DFT results

| formula | symmetry | case | theory | remark | Bader charge of Sc (one atom 1.7 Å from the defect's centre) [e] | Bader charge of O (one atom 2.3 Å from the defect's centre) [e] | Bader charge of Sc (one atom 2.4 Å from the defect's centre) [e] | Bader charge of O (one atom 2.6 Å from the defect's centre) [e] | Bader charge of Sc (one atom 2.6 Å from the defect's centre) [e] | Bader charge of Sc (one atom 2.9 Å from the defect's centre) [e] |
|---|---|---|---|---|---|---|---|---|---|---|
| cubic Sc2O3 | Ia-3 | F on O's site next to F on O's site, charge -2 | DFT (r2SCAN) | leaves out electrons in basins with no nucleus | 1.39 | -1.41 | 2.09 | -1.37 | 1.88 | 2.08 |